RuScCa2O6 [C2/m] by HSE → calculated energy band gap 1.97 eV